DFT results

Compound, Space group, System, Method, Remark, Specific surface energy [J m-2], lab value
(1 1 0)-oriented Au surface, Im-3m, 7.0 Å film, EAM (force field), -, 1.19, Au (Fm-3m): mean surface energy = 1.39 J/m² (at melting point)
(1 0 0)-oriented Nb4CN2 surface, I-4m2, 10.9 Å film, PET-OMat-S (machine-learned potential), -, 1.47, -
(11-20)-oriented ordered Hg0.5Zn0.5Te surface, P3m1, 4.5 Å film, GGA-PBE, -, 0.09, -
(1 0 0)-oriented GeSi2N4 surface, P21/m, 13.5 Å film, SCAN, doubtful: it includes the strain energy of another functional's geometry, 2.42, -
(1 0 0)-oriented ordered Cd0.2Zn0.8Se surface, I-4m2, 8.0 Å film, PET-OMat-S (machine-learned potential), -, 0.28, -
(11-20)-oriented ordered In0.6Ga0.4P0.2As0.8 surface, R3m, 8.4 Å film, vdW-DF, doubtful: it includes the strain energy of another functional's geometry, 0.49, -
(0 1 0)-oriented CoFeB surface, Ima2, 10.0 Å film, PET-OMat-S (machine-learned potential), -, 3.22, -
Mo, Im-3m, "(110) surface, 19.9 Å film", MACE-MPA-0 (machine-learned potential), -, 2.76, Mo (Im-3m): mean surface energy = 1.96 J/m² (solid at melting point)
(11-20)-oriented AlCu surface, R-3m, 8.2 Å film, DFT-LDA, doubtful: it includes the strain energy of another functional's geometry, 1.42, -
Ni2In3, P-3m1, "(0001) surface, 10.5 Å film", DFT-LDA, doubtful: it includes the strain energy of another functional's geometry, 1.31, -
B2 NiAl, Pm-3m, "(110) surface, 4.1 Å film", WC, doubtful: it includes the strain energy of another functional's geometry, 1.86, -
MgCd3S4, P21/m, "(010) surface, 7.6 Å film", PBEsol+D3, doubtful: it includes the strain energy of another functional's geometry, 1.06, -
(1 0 0)-oriented Pt3Ta surface, Pmmn, 9.1 Å film, r²SCAN, -, 1.99, -
(1 0 0)-oriented ReNbSi4 surface, C2/m, 11.9 Å film, GGA-PBE, -, 1.93, -
(10-10)-oriented ordered Sn0.5Ge0.5 surface, P63/mmc, 14.2 Å film, PET-OMat-S (machine-learned potential), -, 0.37, -
(0 1 0)-oriented AlGaInSb3 surface, Cm, 6.6 Å film, PBE+D3, doubtful: it includes the strain energy of another functional's geometry, 0.61, -